PBEsol ΔSCF on r2SCAN+rVV10 geometries run on bare Ag(111), surface Ag atom (bonded to 9 Ag, and to O of the adsorbate; level with the adsorbate-free surface's top heavy atom; one of 3 alike) beside the adsorbed product of the step H2O → OH* + H* (H2O dissociates at a bond to H), coverage 0.87 per nm² (remark: the product may have lower forms) finished: Ag 3d5/2 BE (vs. E_F, one-point calibration to experiment) = 367.94 eV, Ag 3d5/2 chemical shift referenced to the substrate's own Ag 3d5/2 line = -0.38 eV